1. Sr₂Mn₃Bi₂O₂ (I4/mmm), spins alternating (100) planes: PBEsol theoretical density 7.534 g/cm^3, average nearest-neighbor distance ⟨dNN⟩ 2.481 Å
2. Cr₁₃CoIr₂ (P4/mmm): MACE-MPA-0 (machine-learned potential) ΔEf 0.06 eV atom⁻¹